First-principles data

We ran HSE06 hybrid DFT on CdZnCaTeO₆ in R3, no. 146 and found that its ΔEf is -1.64 eV atom⁻¹.
We ran r2SCAN meta-GGA on the neutral oxygen vacancy (V_O) (next to 2 Cu) in Cu₂RuBa₃O₉ in P-3m1, no. 164 (30-atom cell) and found that its average outward relaxation of the first-neighbor shell around the defect is 0.188 Å and its greatest distance moved by any host atom is 0.211 Å.
We ran r2SCAN meta-GGA on the Mo₂V (001) surface in P2₁/m, no. 11 (14.9 Å film) and found that its work function φ is 4.07 eV.
When the (10-10) surface of Pb3CdS2Se2 in R-3m (6.0 Å film) is calculated with r2SCAN+rVV10, the E_vac − E_CBM is 4.40 eV.
We ran DFT (PBEsol) on Sn₂LaLi in Cmcm, no. 63 and found that its ΔEf is -0.69 eV atom⁻¹.
When a neutral Se-on-Pb antisite in PbCdSeTe in R3m (28-atom cell, from the pure elements) is calculated with r2SCAN meta-GGA (remark: doubtful: it includes the strain energy of another functional's geometry), the formation energy E_f is 2.16 eV.
We ran r2SCAN meta-GGA on beryllium incorporated on the magnesium sublattice (Be_Mg) in geikielite (magnesium titanate) in R-3, no. 148 (1 in 8) and found that its calculated max. energy gap near EF is 3.853 eV and its calculated energy separation between the highest filled and lowest empty states is 3.853 eV. Experimentally, undoped MgTiO3 (R-3) has a band gap of 3.7 eV (298 K).
We ran DFT (PBEsol) on the GaRhSr (101) surface in P4/nmm, no. 129 (15.0 Å film) and found that its average DOS within approximately ±0.2 eV of the Fermi level is 0.656 states/eV per atom.
We ran r2SCAN meta-GGA on manganese incorporated on the tantalum sublattice (Mn_Ta) in Ru₃NbTaTi in P4mm, no. 99 (1 in 4) and found that its lattice parameter a is 3.091 Å, its c-axis lattice parameter is 9.507 Å, its mean dopant-site bond length (CN = 8) is 2.697 Å and its atomic volume change ΔΩ/Ω0 is -1.399 %.
We ran HSE06 hybrid DFT on the CuAg₉ (110) surface in Pmmm, no. 47 (9.3 Å film) (remark: doubtful) and found that its average DOS within approximately ±0.2 eV of the Fermi level is 0.355 states/eV per atom.
When the (001) surface of PdAu2In6 in Immm (20.6 Å film) is calculated with DFT (PBEsol), the E_surf is 0.78 J/m2.
When Ba substituting for Cs in Cs2NiP2S6 in P21/c (1 in 8) is calculated with DSH (remark: doubtful), the calculated max. energy gap near EF is 2.487 eV.
When silicon incorporated on the phosphorus sublattice (Si_P) (site 2 of 2) in Al₇P₄As₃ in R3, no. 146 (1 in 12) is calculated with r2SCAN+SOC, the substitution energy is 2.92 eV.
We ran HISS on Al₂Ga₂RhRu₃Ta₄ in Imm2, no. 44 and found that its calculated band gap is 0.00 eV.
When Cu₂SbPS₆ in Cm, no. 8 is calculated with r2SCAN meta-GGA, the conduction-band effective mass is 1.40 m_0.
When rhodium incorporated on the tantalum sublattice (Rh_Ta) in theta-tantalum nitride in P-6m2, no. 187 (1 in 18) is calculated with PBEsol+DMFT, the largest lasting magnetic moment of any d shell in the paramagnetic regime is 0.050 μ_B and the max. d-shell μ_inst is 1.214 μ_B.
We ran r2SCAN+D3(BJ) on the neutral strontium vacancy (V_Sr) in Sr₃SbBr₃ in Pm-3m, no. 221 (28-atom cell, from the pure elements) (remark: doubtful: it includes the strain energy of another functional's geometry) and found that its formation energy E_f is 5.23 eV.
When Sc substituting for Pb (site 2 of 2) in LiTlPb2O6 in R3 (1 in 8) is calculated with r2SCAN meta-GGA, the total magnetic moment per cell is 1 μ_B and the maximum local spin moment is 0.176 μ_B.
We ran HSE06 hybrid DFT on the Mg₅STe₄ (100) surface in I-4m2, no. 119 (9.0 Å film) (remark: doubtful: the cells may differ in a second way, such as a distortion that only some of them made, so their differences needn't come from the stated change) and found that its calculated lowest direct band-gap energy E_dir is 3.218 eV.
We ran MGGAC on the FeVTa₂ (110) surface in P4/mmm, no. 123 (6.5 Å film) and found that its net magnetic moment μ is 0.64 Bohr magnetons per atom.
We ran r2SCAN meta-GGA on nickel incorporated on the cobalt sublattice (Ni_Co) in Co₃CrTa₂ in R-3m, no. 166 (1 in 12) and found that its average DOS within approximately ±0.4 eV of the Fermi level is 1.186 states/eV per atom.
We ran r2SCAN meta-GGA on the Hg₂MgS₃ (100) surface in Cmc2₁, no. 36 (6.1 Å film) and found that its E_surf is 0.25 J/m2.
We ran DFT (PBEsol) on a neutral Ge-on-Ti antisite in Ti4Ir7Ge6 in Im-3m (34-atom cell, from the pure elements) and found that its formation energy E_f is 2.71 eV.
When the Zn₄AuPt₃ (110) surface in P4/mmm, no. 123 (4.0 Å film) is calculated with HSE06 hybrid DFT, the work function φ is 4.66 eV.